tetragonal LaMnIrSi₂ (space group I4̄m2, #119) | r2SCAN | iridium electric field gradient (Vzz) -2.82 ×10²¹ V/m² | asymmetry parameter of the electric field gradient at Ir 0.44 | Ir NQCC (absolute value) 55.7 MHz | position of the highest-frequency peak in the iridium NQR spectrum 28.7 MHz
hexagonal LaPdP (space group P6₃/mmc, #194), mobile electrons | HSE06+SOC | maximum PF/τ at 300 K 0.96 ×10¹⁰ W/(m K² s)